{"formula": "RuO(acac) adsorbed on Ru(10-15)", "case": "acac: acetylacetonate", "xc": "rev-vdW-DF2", "net Bader charge of the adsorbate [e]": -1.06, "ΔΦ_ads at an area of 1.35 nm² per adsorbate [eV]": -0.25, "highest-frequency harmonic mode of the adsorbate [cm^-1]": 3045}
{"formula": "CHC adsorbed on Mo(110) with an O precoverage of 6.2 nm⁻²", "case": "supercell area of 1.12 nm²", "xc": "rev-vdW-DF2", "net Bader charge of the adsorbate [e]": -1.18, "work function change upon adsorption, ΔΦ [eV]": -0.07, "highest-frequency harmonic mode of the adsorbate [cm^-1]": 2983}